crystal	space group	case	functional	result
BiSb3S6	-	two-dimensional (2D) nanosheet	GLLB-SC	theoretical direct band gap 1.734 eV
Cr6Fe16Si7	Fm-3m	-	DFT (PBE)	net magnetic moment μ 0.96 μ_B/atom
CdZn2O3	Imm2	-	DFT (r2SCAN)	theoretical direct band gap 0.556 eV
Mo3InTe3	P63/m	+3% biaxial strain in the (0001) plane	PET-OMAD-S (machine-learned potential)	V/N 26.1 A^3/atom